[r2SCAN+rVV10] Ti(NMe2)4 adsorbed on chlorinated rutile TiO2(110), with 2.6 terminal Cl and 2.6 bridging Cl per nm², molecular adsorbate, areal density 0.87 nm⁻² (remark: the gap nearly closes, so it's sensitive to the cell and method): q_ads (Bader, net) = 0.42 e, ΔE_vac on adsorption = -1.70 eV, unsigned net spin moment of the adsorbate by Hirshfeld population analysis = 0.37 μ_B
[rev-vdW-DF2] Ti(HN(CH3)2)(N(CH3)2)Cp(NH) adsorbed on N/Ti-terminated TiN(100) (remark: some starts fell apart, so it may be short-lived): total net Bader charge summed over the adsorbate atoms = -0.48 e, work function change upon adsorption at one adsorbate per 1.34 nm² = -0.78 eV, harmonic ν_max of the adsorbate = 3390 cm-1
[rev-vdW-DF2] CHCHCCHCHCHCO adsorbed on the Rh (100) facet: total net Bader charge summed over the adsorbate atoms = -0.96 e, work function change upon adsorption at one adsorbate per 1.16 nm² = -0.70 eV, harmonic ν_max of the adsorbate = 3045 cm-1
[rev-vdW-DF2] OH adsorbed on Si-terminated Mo3Si(110) precovered with 17.7 Si per nm², 1.35 nm² cell (remark: the search may have missed a lower arrangement of the layer): total net Bader charge summed over the adsorbate atoms = -0.83 e, change in work function due to adsorption = 0.05 eV, harmonic ν_max of the adsorbate = 3461 cm-1
[r2SCAN+rVV10] SiMe3(NHSiMe3) adsorbed on fluorinated bixbyite In2O3(111), with 3.4 bridging F per nm², molecular adsorbate, areal density 0.56 nm⁻²: q_ads (Bader, net) = 0.15 e, ΔE_vac on adsorption = -0.71 eV
[rev-vdW-DF2] IrF6 adsorbed on (110)-oriented, Al/Ir-terminated IrAl after prior adsorption of 9.8 F atoms per nm², supercell area of 1.02 nm² (remark: the surface itself rearranges; an adsorbed state may be short-lived; it may split as it lands; the layer has a lower arrangement that the search missed; the search may have missed a lower arrangement of the layer; may include a further rebuilding of the surface): total net Bader charge summed over the adsorbate atoms = -2.33 e, change in work function due to adsorption = 0.54 eV, harmonic ν_max of the adsorbate = 647 cm-1
[rev-vdW-DF2] CH3N on Al-terminated Ni2Al3(10-11): total net Bader charge summed over the adsorbate atoms = -1.68 e, work function change upon adsorption at one adsorbate per 1.21 nm² = -0.18 eV, harmonic ν_max of the adsorbate = 2956 cm-1
[rev-vdW-DF2] CH3OH adsorbed on Ru(0001) precovered with 5.9 CH3 per nm², 1.02 nm² cell: total net Bader charge summed over the adsorbate atoms = 0.01 e, change in work function due to adsorption = -0.17 eV, harmonic ν_max of the adsorbate = 3506 cm-1
[r2SCAN+rVV10] CHF3 adsorption on Si0.5Ge0.5(100), each dimer OH-terminated at Si and H-terminated at Ge, in an alternating (zigzag) arrangement along the row, molecular adsorbate, areal density 0.82 nm⁻² (remark: one random arrangement of the alloy): q_ads (Bader, net) = -0.03 e, ΔE_vac on adsorption = 0.08 eV
[rev-vdW-DF2] Ru(acac) adsorbed on Al/Ru-terminated RuAl(110), acac: acetylacetonate: total net Bader charge summed over the adsorbate atoms = -1.41 e, work function change upon adsorption at one adsorbate per 1.01 nm² = -0.75 eV, harmonic ν_max of the adsorbate = 3045 cm-1
[rev-vdW-DF2] atomic H coadsorbed with 7.2 preadsorbed Cl atoms per nm² on Mo(321), supercell area of 1.11 nm²: total net Bader charge summed over the adsorbate atoms = -0.41 e, change in work function due to adsorption = -0.07 eV, harmonic ν_max of the adsorbate = 1234 cm-1
[rev-vdW-DF2] IrCp(CO)2 adsorbed on Ir(211) precovered with 5.5 H per nm², supercell area of 1.82 nm² (remark: an adsorbate's ring lies on the surface, and has nearly left its metal): total net Bader charge summed over the adsorbate atoms = -0.21 e, change in work function due to adsorption = -0.32 eV, harmonic ν_max of the adsorbate = 3097 cm-1